First-principles data

RPBE gives Mo at the Σ5 (310)[001] symmetric tilt grain boundary in bcc W (1.26 solute atoms per nm²) (remark: the same calculation in r2SCAN missed its lab check) an impurity segregation energy at its preferred segregation site, relative to its preferred site in bulk tungsten (negative if bound) of -0.10 eV.